First-principles data

An In atom (with a share of the trapped electrons; neighbours O at 2.13, 2.20, 2.20 and 2.52 Å; nearest metal In at 2.96 Å; 4.1 Å from the defect) at an O vacancy holding one H (charge -1; as H on metal; the missing O was bonded to 1 In, 1 Ga and 1 Zn; nearest metals Ga at 1.8 Å, Zn at 2.5 Å, In at 2.6 Å, Zn at 3.0 Å and In at 3.5 Å) in In-Ga-Zn oxide (amorphous, 4:2:3 metal atomic ratio) was studied in r2SCAN ΔSCF (remark: not checked against measurements; a learned potential made the glass; it may ionize in a larger cell; metals trap two of the electrons, and in HSE06 such forms are almost never as stable as charge +1; without the cell's charged background, about 0.2 eV higher per unit of positive charge), where its ΔE_B(In 3d) with respect to the pristine-film In average equals -0.61 eV. Within LAK ΔSCF on r2SCAN geometries, an In atom (neighbours O at 2.17, 2.17, 2.20, 2.21, 2.22 and 2.30 Å; nearest metal Ga at 3.09 Å) in non-crystalline In-Ga oxide of metal composition In:Ga = 1:1 (quenched sample no. 8, free of defects) (remark: not checked against measurements; a learned potential made the glass) is found to have a ΔE_B(In 3d) with respect to the pristine-film In average of -0.16 eV. Within HSE06 ΔSCF on r2SCAN geometries, an In atom (with a share of the trapped electrons; neighbours O at 2.09, 2.17 and 2.18 Å; nearest metal In at 2.84 Å; 2.15 Å from the defect) at an O vacancy holding one H (charge -1; as H on metal; the missing O was bonded to 2 In and 2 Zn; nearest metals In at 1.7 Å, Zn at 1.9 Å, In at 2.1 Å, Zn at 2.4 Å and Ga at 3.4 Å) in amorphous InGaZnO4 (cooled at 3 K/ps) (remark: not checked against measurements; a learned potential made the glass; it may ionize in a larger cell; metals trap two of the electrons, and in HSE06 such forms are almost never as stable as charge +1; without the cell's charged background, about 0.2 eV higher per unit of positive charge) is found to have a ΔE_B(In 3d) with respect to the pristine-film In average of -0.48 eV. Within LAK ΔSCF on r2SCAN geometries, an In atom (neighbours O at 2.02, 2.08, 2.13, 2.14 and 2.27 Å; nearest metal Zn at 3.02 Å; 1.92 Å from the defect) at an O vacancy (charge +2; the missing O was bonded to 3 In; nearest metals In at 1.9 Å, In at 2.1 Å, In at 3.0 Å, In at 3.6 Å and In at 3.7 Å) in amorphous In-Zn oxide (In:Zn = 5:1) (remark: not checked against measurements; a learned potential made the glass; includes a lasting rearrangement of the glass; without the cell's charged background, about 0.2 eV higher per unit of positive charge) is found to have a ΔE_B(In 3d) with respect to the pristine-film In average of -0.17 eV.